First-principles data

HgSnBi2 in Pmmn, (011) surface by r2SCAN+rVV10 => surface energy 0.51 J/m²
In2LuSe6Tl3 (131) surface in No. 12 by r2SCAN+rVV10 => surface energy 0.40 J/m²
Mg6PdTi5Br36 in P321, (10-10) surface by r2SCAN meta-GGA => surface energy 0.18 J/m²
Sc9Ti3N13 in R3, (21-31) surface by r2SCAN meta-GGA => surface energy 1.49 J/m²
SrCa3P2I2 in R-3m, (01-12) surface by r2SCAN meta-GGA => surface energy 0.42 J/m²
Ca7Ta16TeO48 in Cm, (010) surface by r2SCAN meta-GGA (remark: perhaps lowered by a distortion) => surface energy 1.21 J/m²
B3Cr5 (310) surface in No. 140, no spin by r2SCAN meta-GGA => surface energy 3.86 J/m²
Ac3NSb2 (101) surface in No. 62 by r2SCAN meta-GGA => surface energy 0.73 J/m²
AgTiV4 (001) surface in No. 129 by r2SCAN meta-GGA => surface energy 0.97 J/m²
ZnBe4Se5 in P21, (001) surface by r2SCAN+rVV10 => surface energy 0.61 J/m²
Ba15GdMgO40Sc15 (-111) surface in No. 1 by r2SCAN meta-GGA => surface energy 1.00 J/m²
Ge2NbZr2 (211) surface in No. 71 by r2SCAN meta-GGA => surface energy 1.65 J/m²
FK2 (10-13) surface in No. 194 by r2SCAN meta-GGA => surface energy 0.10 J/m²
NiTe3 in Pnnm, (011) surface, no spin by r2SCAN+rVV10 => surface energy 0.40 J/m²
ordered MgIn0.2Al1.8Te4 (100) surface in No. 82 by r2SCAN+rVV10 => surface energy 0.56 J/m²
half-Heusler BiHfIr (110) surface by r2SCAN meta-GGA => surface energy 1.50 J/m²
As2BeO6 (20-1) surface in No. 5 by r2SCAN meta-GGA => surface energy 0.64 J/m²
CaSe4Y2 (100) surface in No. 122 by r2SCAN+rVV10 => surface energy 0.83 J/m²
InSi23 (110) surface in No. 223 by r2SCAN meta-GGA => surface energy 1.15 J/m²
IrRuS2SbTe (100) surface in No. 4 by r2SCAN+rVV10 => surface energy 1.37 J/m²
Ca3Pt2 (111) surface in No. 127 by r2SCAN meta-GGA => surface energy 0.90 J/m²
Ga2SeSi (010) surface in No. 33 by r2SCAN meta-GGA => surface energy 0.63 J/m²
Au2SiS3 in Cmce, (021) surface by r2SCAN+rVV10 => surface energy 0.36 J/m²
Cu3Nd4Sb8 (001) surface in No. 111 by r2SCAN meta-GGA => surface energy 0.83 J/m²
Na8SrZnW2N8 in C2, (11-1) surface by r2SCAN meta-GGA (remark: may be polar) => surface energy 0.76 J/m²
Cd2WZr2 (001) surface in No. 139 by r2SCAN meta-GGA => surface energy 0.97 J/m²
AgBa2Sb (331) surface in No. 225 by r2SCAN+rVV10 => surface energy 0.61 J/m²
Ag8Al4Y (321) surface in No. 139 by r2SCAN meta-GGA => surface energy 1.23 J/m²
BaMgNi3O8 (0001) surface in No. 166, no spin by r2SCAN+U (remark: may be polar) => surface energy 1.47 J/m²
In6Ni12TaTe12 (021) surface in No. 11, no spin by r2SCAN+rVV10 => surface energy 0.88 J/m²
BaMo4Na3O12 (321) surface in No. 204 by r2SCAN meta-GGA => surface energy 1.35 J/m²
WSi2P4 in R3m, (11-20) surface by r2SCAN meta-GGA => surface energy 1.39 J/m²